First-principles data

1. Ba2GeAs2 (P2_1/c, no. 14): mBJ median energy of the optical transitions 3.407 eV
2. CdMg2Zn2O5 (C2, no. 5): SCAN median energy of the optical transitions 8.254 eV
3. SnGeO3 (R-3, no. 148): r²SCANh median energy of the optical transitions 8.205 eV
4. Ca2MgTe2S (Immm, no. 71): HSE06 median energy of the optical transitions 6.030 eV
5. Sr3CaZr4O12 (Pm): rSCAN median energy of the optical transitions 8.859 eV
6. Mg4ZnSSe4 (P1, no. 1): PBEsol+D3(BJ) median energy of the optical transitions 5.835 eV
7. BaCaAl4O8 (Pm): r2SCAN median energy of the optical transitions 12.36 eV, energy of mixing from CaAl2O4 and BaAl2O4 in the P21/m structure 38.83 meV/atom
8. KAlSeS (C2): r2SCAN median energy of the optical transitions 7.285 eV, energy of mixing from KAlS2 and KAlSe2 in the C2/c structure 3.903 meV/atom
9. BeS (P4_2/mnm, no. 136): r2SCAN median energy of the optical transitions 7.941 eV
10. CsHg2TlTe4 (I222, no. 23): PBEsol+D3(BJ) (remark: doubtful: it relaxed to a cell whose proportions differ from the given one's by over 8%) median energy of the optical transitions 2.787 eV
11. Lu4Te3S4 (C2/m, no. 12): HSE06 median energy of the optical transitions 5.321 eV
12. PdGeSe3 (C2/m, no. 12): rev-vdW-DF2 median energy of the optical transitions 2.680 eV, hole mass (harmonic mean over directions) 1.227 m_e
13. MgO (Fm-3m): vdW-DF2 median energy of the optical transitions 11.29 eV
14. MgZnAg4Si2S8 (Amm2, no. 38): B1WC median energy of the optical transitions 7.205 eV
15. MgTe (Fm-3m): HISS median energy of the optical transitions 5.352 eV
16. SrTeV2O8 (C2/m, no. 12): SCAN0 median energy of the optical transitions 7.945 eV